Simulation summary

Compound  System  Functional  Remark  log10 of the rate coefficient for molecular desorption in s⁻¹ at 150 °C
(110) face of silicon in which every outermost atom carries one hydrogen atom  (tert-butyl)phosphine adsorbed, 1.25 nm² supercell  transition-state theory on HSE06-D3(BJ)//r²SCAN+rVV10  not checked against measurements  12.5